First-principles data

Q: What does PBEsol+D3(BJ) give for a neutral magnesium antisite on the zinc site (site 2 of 2) in Mg3CdZn2O6 (Cm) (36-atom simulation cell, with respect to the elemental phases) (remark: doubtful: it includes the strain energy of another functional's geometry)?
A: The formation energy is -2.42 eV.